| formula | system | functional | remark | quadrupole coupling C_Q of ¹¹⁵In [MHz] |
|---|---|---|---|---|
| amorphous InGaZnO4 | In atom (bonded to 5 O at 2.05 to 2.18 Å), defect-free, quenched sample 1 | HSE06 on r2SCAN geometries | such values missed their lab check, which had only other elements; a learned potential made the glass | 248 |